DFT results

HSE06-D3(BJ)//r2SCAN+rVV10 run on hydroxylated α-Al2O3(0001), with 15.3 bridging OH per nm², reaction O-H* + ZrCl4 → O-ZrCl3* + HCl (first ligand exchange), 1.37 nm² cell (remark: not checked against measurements; other bonds change too) finished: reaction energy (from the separated reactants to the separated products) = -1.97 eV, reaction energy (from the separated reactants to the adsorbed products, before desorption) = -2.68 eV, desorption energy of the gaseous product = 0.71 eV
RPBE//rev-vdW-DF2 run on the reaction Al(CH3)F* → Al(CH3)* + F* on Al-terminated Al3Ti(110) (remark: this method puts whole depositions too far uphill) finished: reaction energy (each species adsorbed separately) = 0.41 eV